With DFT-HSE06, we obtain for a Hf_Al-Hf_Al pair in rhombohedral LaAlO3 (remark: the host may rearrange around Hf_Al–Hf_Al(-1)) a binding energy (positive if they attract) (Fermi level at the conduction band's bottom) of 0.98 eV. With DFT-HSE06, we obtain for Al on Si's site next to C on O's site in α-quartz SiO2 (P3221) (remark: Al_Si–C_O(-1) is lower with its parts further apart) a binding energy (positive if they attract) (Al_Si(-1) + C_O(0) → Al_Si–C_O(-1)) of -0.42 eV.